DFT results

As measured, Al (Fm-3m) has a work function of 4.08 eV (approximate, electrode metal). With LDA on rescaled PBEsol geometries, we obtain for the (354) surface of Al (space group Fm-3m, no. 225) (off-cut from (111), not reconstructed) (remark: not checked against measurements) a work function φ of 4.3 eV.
Calculations on RhCl(CO)<sub>2</sub>* dissociation to Rh(CO)<sub>2</sub>* + Cl* on CO/Rh(111) with 7.9 CO species/nm² (lateral cell area: 1.01 nm²) with r2SCAN+rVV10//rev-vdW-DF2 (remark: the same calculation in rev-vdW-DF2 missed its lab check on clean surfaces' barriers; an adsorbed state may be short-lived; the barrier may be too high, as the path starts above the reactants' lowest state; the layer rearranges into a higher form than its reference, and a lower one may exist; the slab's lower magnetic state isn't used) yield a transition-state energy relative to the adsorbed reactant of 0.56 eV.
With r2SCAN-D4//ωB97X-D3(BJ), we obtain for the MoOF<sub>4</sub>···Si(OCH<sub>3</sub>)(OSiH<sub>3</sub>)<sub>3</sub> precursor complex for gas-phase conversion to MoO(OSi(OSiH<sub>3</sub>)<sub>3</sub>)F<sub>3</sub> and CH<sub>3</sub>F (singlet; second reactant: a molecular model of a methoxy group; surface modeled: silica) (remark: not checked against measurements) a H<sub>rel</sub> (298 K, separated reactants as zero) of -74.2 kJ/mol.
Calculations on gaseous MnCl3 (name: manganese trichloride) with CCSD(T)//ωB97X-D3(BJ) (remark: not checked against measurements; spin-contaminated) yield a first VDE of the corresponding monoanion of 5.54 eV.
With r2SCAN+rVV10, we obtain for the short-circuited TiN(111)/Pca2_1-Hf<sub>0.5</sub>Zr<sub>0.5</sub>O<sub>2</sub>(001)/TiN(111) heterostructure with each electrode terminated by its Ti plane (8 cation planes thick, ordered alloy, rock-salt TiN strained to fit the film, abrupt single-domain model, polarization counted from cubic fluorite, polarized from bottom to top, with one O vacancy between cation planes 7 and 8 from the bottom, on a site that is fourfold in the bulk, one per 79 Å², neutral cell, planes counted from the interface that the polarization points away from) (remark: not checked against measurements; the film became distorted at an interface) an average Bader charge of the cations in cation plane 7 of 2.43 e and an average Bader charge of the cations in cation plane 8 of 1.84 e.
With r2SCAN+rVV10, we obtain for a surface W atom (bonded to 10 W, and to O of the adsorbate; 0.1 Å above the adsorbate-free surface's top heavy atom) beside intact adsorbed EtOH on clean W(110) surface (adsorbate coverage of 0.88 per nm²) a lower end of the W–W bond-length range of 2.75 angstrom, a max. W-W bond distance of 3.19 angstrom and an interatomic distance of the W-O bond (substrate to adsorbate) of 2.20 angstrom.
Calculations on a neutral Al atom interacting with a neutral Ru atom in vacuum (lowest electronic state found, relative to the separated-atom limit) with scalar-relativistic CCSD(T) (remark: not checked against measurements; less sure, as one determinant describes the pair poorly) yield a V(r = 0.7 Å) of 376.9 eV.
With transition-state theory on r2SCAN+rVV10, we obtain for MoO2Cl2 adsorbed on a full inhibitor layer of 3-hexyne (bound by hexyne + H* → C6H11*; 2.7 per nm²), less one molecule per cell, on amorphous MoO3 with 4.1 OH per nm² (a model of molybdenum's native oxide) (1.46 nm² cell) (remark: not checked against measurements; one patch of a glass that a learned potential made; with estimated vibrations) an Arrhenius E<sub>a</sub> for molecular desorption at 400 °C of 0.69 eV, a log10 of the prefactor of molecular desorption in s⁻¹ at 400 °C of 18.1, a log10 of the first-order rate constant for molecular desorption in s⁻¹ at 250 °C of 11.4 and a log10 of the first-order rate constant for molecular desorption in s⁻¹ at 400 °C of 12.9.
Calculations on a pseudomorphic Co film on Au(110) with r2SCAN+rVV10 (remark: this method missed its lab check on wetting; includes a change of the substrate itself; a form with a torn or sheared substrate is lower; the reference is hcp Co, though this method puts fcc lower) yield a formation energy per atom of monolayer 1 relative to the unstrained bulk metal (negative = wetting) of 0.73 eV and a change in surface free energy from the first ML at 0 K, with the metal chemical potential set to the bulk metal of 0.99 J m⁻².
Calculations on the reaction CH2CH* → C2H2* + H* on Ru(0001) with harmonic transition-state theory on RPBE//rev-vdW-DF2 yield a lg(k<sub>fwd</sub>/s⁻¹) at 200 °C of 9.3, a lg(k<sub>fwd</sub>/s⁻¹) at 300 °C of 10.0, a lg(k<sub>fwd</sub>/s⁻¹) at 400 °C of 10.5 and a log10 of the backward rate constant in site⁻¹ s⁻¹ at 300 °C and unit coverages of 5.2.
With r²SCAN, we obtain for gallium replacing germanium at the Shockley partial of 30° character in Ge (space group Fd-3m, no. 227) (Burgers vector 1/6⟨112⟩, line along ⟨110⟩, glide plane (111), core structure: glide set, with its core atoms paired along the line, one defect per 16.1 Å of line) (remark: this method missed its lab check in Si) a binding energy to the dislocation (positive = attractive) at a Fermi level 0.09 eV above the VBM of 0.16 eV and a binding energy to the dislocation (positive = attractive) at a Fermi level 0.23 eV above the VBM of 0.16 eV.
Calculations on a random distribution of interstitial carbon in NiSi (space group Pnma, no. 62) (concentration of 3.1 per 100 lattice sites, initially placed at the site identified by a DFT search) with GGA-PBEsol (remark: the interstitials may not be on their most stable site) yield a smallest nearest-neighbour separation between carbon atoms of 3.00 angstrom, a shortest C–Ni distance of 1.90 angstrom, a shortest C–Si distance of 1.81 angstrom, a smallest nearest-neighbour separation between nickel atoms of 2.54 angstrom, a shortest Ni–Si distance of 2.16 angstrom and a smallest nearest-neighbour separation between silicon atoms of 2.50 angstrom.
Calculations on an intermediate complex in the ligand exchange MoO<sub>2</sub>F<sub>2</sub> + AlH<sub>3</sub> → MoH(O)<sub>2</sub>F + AlH<sub>2</sub>F in the gas phase (singlet, whose only reacting bonds are the old Mo-F and the new Mo-H, off the path) with ωB97X-D3(BJ) yield an aluminum–fluorine distance for the bond that the reaction forms of 3.95 angstrom and a Mayer bond order of the new Al–F bond made by the reaction of 0.00.
Calculations on aniline adsorbed on Si(100)-(2×1) surface with one OH and one H per dimer and all OH groups aligned on one side of the row (at a gas pressure of 10 Pa, in a 1.18 nm² simulation cell) with transition-state theory on r2SCAN+rVV10 (remark: not checked against measurements) yield a log10 θ<sub>mol</sub>,eq (fractional, non-reactive) at 250 °C of -7.0.
Calculations on an In atom (bonded to 6 O at 2.08 to 2.35 Å) in amorphous In-Ga-Zn oxide (In:Ga:Zn = 1:3:6) (defect-free, quenched sample 1) with HSE06 on r2SCAN geometries (remark: such values missed their lab check, which had only other elements; a learned potential made the glass) yield a ¹¹⁵In nuclear quadrupole coupling constant (C_Q) of -107 MHz.
With PBE0-D3(BJ)//ωB97X-D3(BJ), we obtain for dissociative electron attachment to gas-phase HfCl<sub>3</sub>Br yielding Cl⁻ and HfCl<sub>2</sub>Br (remark: not checked against measurements) a thermochemical threshold at 0 K of 1.66 eV.
With PBEsol on rescaled r2SCAN geometries, we obtain for diffusion of interstitial O in RuAl (space group Pm-3m, no. 221) (remark: not checked against measurements) a migration energy for three-dimensional diffusion excluding zero-point energy of 1.50 eV and an activation energy for three-dimensional migration including r2SCAN zero-point energy of 1.48 eV.
Calculations on the gas-phase reaction Al(CH3)3 + cyclo[CH2SiH2CH2SiH2] → Al(CH2SiH2CH2SiH2CH3)(CH3)2 (second reactant: a molecular model of a carbosilane ring of two Si; surface modeled: a low-k organosilicate) with CCSD(T)//ωB97X-D3(BJ) (remark: not checked against measurements; the new group bends back onto the metal, which a surface may not allow) yield a ΔH<sub>rxn</sub> at 298 K of -115.5 kJ/mol.
Calculations on Pt(111) with adsorbed PH with r2SCAN+rVV10//rev-vdW-DF2 (remark: the same calculation in rev-vdW-DF2 missed its lab check) yield a formation energy relative to PH<sub>3</sub>(g) and H<sub>2</sub>(g) of -2.73 eV.
With binary-encounter-Bethe (BEB) theory on Hartree-Fock orbitals with an ωB97M-V threshold, we obtain for gaseous Mo(NtBu)F2 (name: (tert-butylimido)difluoromolybdenum) (remark: not checked against measurements; Hartree-Fock's electronic state may differ from DFT's) a total electron ionization (EI) cross-section maximum of 17.3 Å² and an energy of the electron-impact ionisation cross-section maximum of 88 eV.
Calculations on polar Pca2₁ HfO<sub>2</sub> containing Ba on 9.38% of cation sites together with compensating O-site vacancies on 4.69% of O sites (stress-free, one SQS (Hf<sub>29</sub>Ba<sub>3</sub>O<sub>61</sub>), homogeneous switching, polar layers become spacers and spacers become polar) with LDA (remark: not checked against measurements; a more distorted form of the stress-free polar phase is lower; includes an atom's hop to another site) yield a ΔE(reversed − initial), same dopant site occupancy of 11.3 meV per formula unit and a half the switched polarization along c of 41.9 μC cm⁻².
Calculations on the reaction O-[C5H13O2Si]* + Ru(EtCp)(dmpd) → O-Ru(EtCp)* + [C5H13O2Si]dmpd (Ru(EtCp)(dmpd) = (2,4-dimethylpentadienyl)(ethylcyclopentadienyl)ruthenium) at a full inhibitor layer of trimethoxy(propyl)silane (bound by Si(nPr)(OMe)3 + H* → SiC5H13O2* + CH4O; 2.8 per nm²), less one molecule per cell, on amorphous SiO<sub>2</sub> surface bearing 4.1 OH groups per nm² (at a gas pressure of 10 Pa, in a 1.45 nm² simulation cell) with transition-state theory on HSE06-D3(BJ)//r2SCAN+rVV10 (remark: not checked against measurements; a higher saddle may lie on the way; from a constrained structure, not a true saddle; one patch of a glass that a learned potential made; the separated products may be too high; the slab has a lower form; with estimated vibrations) yield a log10 of the net turnover frequency in s⁻¹ at 150 °C, neglecting competing reactions of -29.3, a log10 of the net turnover frequency in s⁻¹ at 250 °C, neglecting competing reactions of -23.8 and a log10 of the net turnover frequency in s⁻¹ at 350 °C, neglecting competing reactions of -20.3.
With scalar-relativistic r2SCAN, we obtain for a neutral Ti atom interacting with a neutral Os atom in vacuum (putative electronic ground state) an energy of the second-lowest electron configuration found relative to the lowest at r = 0.7 Å of 0.56 eV.
Calculations on gaseous SiH(NH2) (name: amidohydridosilicon) with binary-encounter-Bethe (BEB) theory on Hartree-Fock orbitals with an ωB97M-V threshold (remark: not checked against measurements) yield an electron-impact ionization rate constant (Maxwellian EEDF, T<sub>e</sub> = 2 eV) of 4.3e-16 m³/s, an electron-impact ionization rate constant (Maxwellian EEDF, T<sub>e</sub> = 3 eV) of 2.6e-15 m³/s, an electron-impact ionization rate constant (Maxwellian EEDF, T<sub>e</sub> = 5 eV) of 1.4e-14 m³/s and an electron-impact ionization rate constant (Maxwellian EEDF, T<sub>e</sub> = 10 eV) of 5.7e-14 m³/s.